We ran DFT-PBEsol on the band of the bend of SiH bonded to two Cl and Ge (the lower in wavenumber of 2 such; one mode per cell) at the reacting site after the step SiH2Cl2(g) → SiHCl2* + H* (at two bonded surface atoms (bare Ge and bare Ge)) on Si(110) covered with hydrogen except at the reacting site (1.3 nm² per periodic cell) (remark: not checked against measurements; the product may have lower forms) and found that its surface-normal component of the infrared intensity per cell is 57 km/mol.